Computed values

* orthorhombic MoTaB (Cmcm, no. 63): DFT-r2SCAN single-crystal elastic constant C11 508 GPa, single-crystal elastic constant C12 165 GPa, single-crystal elastic constant C13 168 GPa, single-crystal elastic constant C22 549 GPa, single-crystal elastic constant C23 160 GPa, single-crystal elastic constant C33 536 GPa
* rhombohedral Al6Ca10Ge9 (R-3m, no. 166): DFT-r2SCAN Al 3p electron count per atom (filled states) 2.2, band center ε_3p − E_VBM of occupied Al states -4.11 eV, Ge 4s electron count per atom (filled states) 1.5, band center ε_4s − E_VBM of occupied Ge states -8.48 eV, Ge 4p electron count per atom (filled states) 3.8, band center ε_4p − E_VBM of occupied Ge states -2.28 eV
* monoclinic Rh4Si3P (Pm, no. 6): DFT-r2SCAN interband contribution to ε_2 at 3 eV 17, interband contribution to ε_2 at 5 eV 11
* tetragonal Ga3ZnRh4Ca2 (P-4m2, no. 115): DFT-r2SCAN ratio of absorption cross-section to particle volume for a small sphere suspended in water at wavelengths of 400 to 700 nm 21 μm²/μm³, ratio of absorption cross-section to particle volume for a small sphere suspended in water at wavelengths of 700 to 1350 nm 5.2 μm²/μm³
* orthorhombic CoMnHf (Imma, no. 74): DFT-r2SCAN N(E_F) including spin-orbit coupling 0.65 per eV per atom, E_coh (SOC) 4.92 eV per atom
* tetragonal GaPt2Sc3 (P4/mmm, no. 123): DFT-r2SCAN CIELAB lightness L* 76, color coordinate a* 1, b* (CIELAB color) 10, C* 10
* orthorhombic SrN6 (Fddd, no. 70): DFT-r2SCAN a-axis electron effective mass 0.59 m_0, electron effective mass m_e* along the b direction 0.71 m_0, effective electron mass in the c direction 2.6 m_0
* cubic Ni2GdO4 (Fd-3m, no. 227): DFT-r2SCAN avg. spin mag. moment per Gd (own + induced) 7 μB, avg. spin mag. moment per Ni (own + induced) 1.49 μB